First-principles data

Th4Si3S in I4/mmm by r2SCAN+rVV10 → net magnetic moment μ 0.00 Bohr magnetons per atom
Ti2MoB2 in P4/mbm by r²SCAN → net magnetic moment μ 0.00 Bohr magnetons per atom
Lu2H3 in P4_2/mcm by r²SCAN → net magnetic moment μ 0.00 Bohr magnetons per atom
double perovskite Ba2MnWO6 in Fm-3m, neutral O vacancy by r2SCAN+U → net magnetic moment of the vacancy supercell relative to the pristine supercell 2 μ_B
CsCd4As3 in P4/mmm by r2SCAN+rVV10 → formation energy per atom -0.36 eV per atom
InGa35N36 in P3m1 by r2SCANh → atomic volume 11.4 A^3/atom
ordered GeTe0.75S0.25 in P2/c by HSE → calculated E_g (direct) 0.75 eV, calculated E_gap with SO coupling 0.64 eV
Ba8W7MoN24 in P1 by HSE → net magnetic moment μ 0.00 Bohr magnetons per atom